First-principles data

With DFT-r2SCAN, we obtain for Ni3Pd2Au (P-1) a bulk modulus B0 of 180 GPa.
With DFT-r2SCAN, we obtain for Ca2Pt4Ge3 (Cmce) a bulk modulus B0 of 129 GPa.
With r2SCAN+rVV10, we obtain for CaN₇OY₆Zr (P4/mmm) a bulk modulus B0 of 173 GPa.
With r2SCAN+rVV10, we obtain for As₂Mg₂Sr₆Te₅ (R3̄m) a bulk modulus B0 of 41 GPa.
With DFT-r2SCAN, we obtain for Ba₄Fe₂Hf₂O₁₁ (P4/mmm) a bulk modulus B0 of 139 GPa.
Calculations on O₆TlV₃ (P2₁/m) with DFT-r2SCAN yield a bulk modulus B0 of 48 GPa.
Calculations on ZnZr (Pm3̄m) with DFT-r2SCAN yield a bulk modulus B0 of 115 GPa.
Calculations on AuMg₂Pt₇ (P4/mmm) with DFT-r2SCAN yield a bulk modulus B0 of 205 GPa.